Simulation summary

KCuAgBiCl6 (R3) was studied in MS2 (remark: doubtful: it includes the strain energy of another functional's geometry), where its KCu₂BiCl₆–KAg₂BiCl₆ mixing energy (R3̄ endmembers as reference) equals 0.698 meV/atom.
Within rSCAN, Sc₂InN₃ (P3̄m1) is found to have an atomic volume of 11.8 Å³/atom.